Calculated properties

compound & symmetry & method & result \\
\hline
ordered CdS$_{0.25}$Se$_{0.5}$Te$_{0.25}$ & R3m, #160 & SevenNet-l3i5 (machine-learned potential) & C$_{44}$ 23.65 GPa; Voigt-Reuss-Hill Poisson ratio ν$_{VRH}$ 0.339; polycrystalline longitudinal elastic wave velocity v$_l$ 3.653 km s⁻¹; polycrystalline shear wave velocity 1.804 km s⁻¹; Debye temperature derived from elastic moduli 208.6 K \\
Co$_4$Ni$_5$ & I4/mmm, #139 & MACE-MPA-0 (machine-learned potential) & C$_{44}$ 146.7 GPa; Voigt-Reuss-Hill Poisson ratio ν$_{VRH}$ 0.279; polycrystalline longitudinal elastic wave velocity v$_l$ 6.452 km s⁻¹; polycrystalline shear wave velocity 3.572 km s⁻¹; Debye temperature derived from elastic moduli 533.1 K \\
Mg$_4$PtPdGe$_2$ & P$\bar{6}$m2, #187 & PET-OMat-S (machine-learned potential) & C$_{44}$ 39.51 GPa; Voigt-Reuss-Hill Poisson ratio ν$_{VRH}$ 0.274; polycrystalline longitudinal elastic wave velocity v$_l$ 4.744 km s⁻¹; polycrystalline shear wave velocity 2.647 km s⁻¹; Debye temperature derived from elastic moduli 334.0 K \\
Sc3CdGa2 & P4/mmm & PET-OMAD-S (machine-learned potential) & C$_{44}$ 68.23 GPa; Voigt-Reuss-Hill Poisson ratio ν$_{VRH}$ 0.307; polycrystalline longitudinal elastic wave velocity v$_l$ 4.677 km s⁻¹; polycrystalline shear wave velocity 2.466 km s⁻¹; Debye temperature derived from elastic moduli 307.1 K \\
InAl$_3$NSb$_3$ & R3m, #160 & SevenNet-0 (machine-learned potential) & C$_{44}$ 10.27 GPa; Voigt-Reuss-Hill Poisson ratio ν$_{VRH}$ 0.406; polycrystalline longitudinal elastic wave velocity v$_l$ 3.709 km s⁻¹; polycrystalline shear wave velocity 1.476 km s⁻¹; Debye temperature derived from elastic moduli 167.6 K \\
CdZn$_5$S$_4$Te$_2$ & P3m1, #156 & GGA-PBEsol & C$_{44}$ 21.22 GPa; Voigt-Reuss-Hill Poisson ratio ν$_{VRH}$ 0.318; polycrystalline longitudinal elastic wave velocity v$_l$ 4.412 km s⁻¹; polycrystalline shear wave velocity 2.279 km s⁻¹; Debye temperature derived from elastic moduli 267.5 K \\
In3Ga3P5As & P3m1 & PET-OMat-S (machine-learned potential) & C$_{44}$ 31.22 GPa; Voigt-Reuss-Hill Poisson ratio ν$_{VRH}$ 0.261; Vickers hardness H$_V$ from an empirical formula 5.342 GPa; polycrystalline longitudinal elastic wave velocity v$_l$ 4.935 km s⁻¹; polycrystalline shear wave velocity 2.805 km s⁻¹; Debye temperature derived from elastic moduli 321.4 K \\
TiWMoIr & F$\bar{4}$3m, #216 & GGA-PBEsol & C$_{44}$ 121.9 GPa; unscreened plasma energy averaged over polarisation directions 4.366 eV; orientation-averaged ρλ product 10.70 10⁻¹⁶ Ω m²; Voigt-Reuss-Hill Poisson ratio ν$_{VRH}$ 0.308; polycrystalline longitudinal elastic wave velocity v$_l$ 5.526 km s⁻¹; polycrystalline shear wave velocity 2.909 km s⁻¹ \\